YOI (P4/nmm) by the Wannier-Mott model (on r2SCAN's masses and permittivity) → Eb (Wannier-Mott) 0.186 eV, Wannier-Mott exciton radius 8.6 Å
LaTiSbO6 (P312) by the Wannier-Mott model (on r2SCAN's masses and permittivity) → Eb (Wannier-Mott) 0.559 eV, Wannier-Mott exciton radius 3.0 Å
PbBrCl (Pnma) by the Wannier-Mott model (on r2SCAN's masses and permittivity) → Eb (Wannier-Mott) 0.210 eV, Wannier-Mott exciton radius 6.3 Å
orthorhombic SrF2 by the Wannier-Mott model (on r2SCAN's masses and permittivity) → Eb (Wannier-Mott) 1.010 eV, Wannier-Mott exciton radius 3.1 Å